{"formula": "(100) ordered Ga0.6Al0.4P0.4As0.6 surface", "sg": "Imm2, No. 44", "case": "8.0 Å thick layer", "xc": "LDA", "remark": "doubtful: the k-points may have missed a band edge, or a crossing of bands", "electron affinity χ [eV]": 4.20}
{"formula": "AlBNP", "sg": "P3m1", "case": "(11-20) surface, 7.9 Å film", "xc": "HSE06@PBE", "electron affinity χ [eV]": 3.17}